Task: estimate the DFT (r2SCAN) result for GeB2Te (I-42d).
Answer: modulus of rigidity 102 GPa and Young's modulus 232 GPa

Task: estimate the DFT (r2SCAN) result for KZnAlS3 (Cc).
Answer: modulus of rigidity 20 GPa and Young's modulus 54 GPa

Task: estimate the DFT (r2SCAN) result for Li4ON2 (P4/mmm).
Answer: modulus of rigidity 42 GPa and Young's modulus 105 GPa

Task: estimate the r2SCAN+rVV10 result for TiOS (P2_13).
Answer: modulus of rigidity 66 GPa and Young's modulus 175 GPa

Q: What does DFT (r2SCAN) give for NdTiNbO6 (P3)?
A: The modulus of rigidity is 66 GPa and the Young's modulus is 171 GPa.

Task: estimate the DFT (r2SCAN) result for Pd6Zn7 (Immm).
Answer: modulus of rigidity 56 GPa and Young's modulus 150 GPa

Q: What does DFT (r2SCAN) give for ZrBeSi (P6_3/mmc)?
A: The modulus of rigidity is 123 GPa and the Young's modulus is 288 GPa.

Task: estimate the r2SCAN+rVV10 result for Y5SnS4 (I4/m).
Answer: modulus of rigidity 51 GPa and Young's modulus 128 GPa